First-principles data

formula & symmetry & system & theory & result \\
\hline
tetragonal Sn2LaKO6 & P4/mmm & - & PET-OMat-S (machine-learned potential) & cell volume per atom 13.9 A^3/atom \\
FeCoPtNi & Pmmm & -1.2% biaxial strain in the (010) plane & DFT-LDA & density of states within about 0.2 eV of the Fermi energy 0.776 states/eV per atom; average electron speed at the Fermi level 3.589 10⁵ m/s; spin polarisation in the vicinity of the Fermi level -32.34 %; highest spin moment of any atom 2.784 μB \\
hexagonal Li6PAs & P-6m2 & - & DFT (PBEsol) & harmonic mean of the directional hole effective masses 0.515 m₀ \\
Ta3Nb3Sn2 & R32 & - & MACE-MPA-0 (machine-learned potential) & cell volume per atom 18.7 A^3/atom \\
cobaltous chloride & - & 2D sheet, in-plane strain: +3.6%, biaxial & DFT (r2SCAN) & highest spin moment of any atom 2.626 μB; energy difference ΔE with respect to the unstrained lattice 16.62 meV atom⁻¹; mean in-plane stress (σxx + σyy)/2 (negative in compression) 1.900 N/m \\
rhombohedral Ta2CSi & R-3m & - & DFT (PBE) & density of states within about 0.2 eV of the Fermi energy 0.638 states/eV per atom; average electron speed at the Fermi level 5.254 10⁵ m/s \\
titanium nickelide austenite & - & - & DFT (PBE) & density of states within about 0.2 eV of the Fermi energy 1.407 states/eV per atom; average electron speed at the Fermi level 3.359 10⁵ m/s \\
triclinic GaAlIn2Te6 & P1 & - & PBE0@PBE & computed smallest direct gap 1.990 eV \\